Calculated properties

Q: What does r²SCAN, of the electrons alone, at long wavelengths give for orthorhombic LiSi2N3 (space group Cmc21, #36)?
A: The birefringence is 0.042 and the refractive index is 2.005.

Q: What does r2SCAN give for hexagonal ZrMn6Sn6 (space group P6/mmm, #191)?
A: The volume is 18.8 Å³/atom.

Task: estimate the Boltzmann equation in the hybrid HSE06 result for hexagonal Mg2InN (space group P63/mmc, #194) (remark: without scattering by electrons; metallic, and in good metals electrons carry most of the heat; the lattice part leaves out scattering by electrons, so may be too high).
Answer: electronic thermal conductivity by Wiedemann Franz at 300 K (r2SCAN) 18.00 W/(m K), ratio of the best direction's lattice thermal conductivity to the worst's at 300 K by the Boltzmann equation in HSE06 4.87, lattice thermal conductivity in its worst direction at 300 K by the Boltzmann equation in HSE06 2.00 W/(m K) and mean lattice thermal conductivity in HSE06 at 300 K 7.16 W/(m K)

Q: What does r2SCAN give for Ti3TaC (space group C2/m)?
A: The volume is 15.1 Å³/atom.